[a mean-field microkinetic model on rev-vdW-DF2 (worse than guessing on published processes)] thermal Ni(OCH(CH₃)CH₂N(CH₃)₂)2/SiH3CH3 ALD process for NiSi on the mixed Ni/Si-terminated (010) face of NiSi, with lattice axes chosen so that b < a < c, doses: 10 Pa for 2 s then 100 Pa for 10 s, with 5 s purges, dmap: 1-dimethylamino-2-propoxide (remark: this model missed its lab check; growth from the precursor alone may be false; the precursor already loosens a ligand as it lands; the model has no sink for the precursor's carbon, so any that stays limits growth; saturation is unsure, as dense layers rebuild the surface; no growth of NiSi, with solid C favoured; that may be false, as this functional puts deposition too far uphill; not yet steady): net Ni growth per cycle (100 °C) = 0.049 atoms/nm², net Si growth per cycle (100 °C) = 0.024 atoms/nm²
[a mean-field microkinetic model on optB88-vdW//rev-vdW-DF2 (worse than guessing on published processes)] nickel thermal ALD on Ni(111), precursor Ni(CO)4, second reactant HI, third reactant H2, doses: 10 Pa for 2 s then 100 Pa for 10 s then 100 Pa for 10 s, with 5 s purges (remark: this model missed its lab check; the model has no sink for the precursor's carbon, so any that stays limits growth; unlimited, CVD-like growth from an endless supply of gas): net Ni growth per cycle (100 °C) = 10 atoms/nm², net Ni growth per cycle (300 °C) = 160000 atoms/nm², net Ni growth per cycle (400 °C) = 160000 atoms/nm²
[a mean-field microkinetic model on RPBE//rev-vdW-DF2 (worse than guessing on published processes)] thermal ALD of NiSi2 on Si-terminated NiSi2(111) using NiCl2(TMEDA) followed by SiH4, doses: 10 Pa for 2 s then 100 Pa for 10 s, with 5 s purges, tmeda: tetramethylethylenediamine (remark: this model missed its lab check; growth from the precursor alone may be false; the model has no sink for the precursor's carbon, so any that stays limits growth; some by-products' volatility is assumed; the precursor may be bound too weakly, as this method favours another spin; saturation is unsure, as dense layers rebuild the surface; no growth of NiSi2; that may be false, as this functional puts deposition too far uphill): net Ni growth per cycle (300 °C) = 0.00 atoms/nm², net Si growth per cycle (300 °C) = 0.00 atoms/nm², net Ni growth per cycle (400 °C) = 0.061 atoms/nm², net Si growth per cycle (400 °C) = 0.0058 atoms/nm²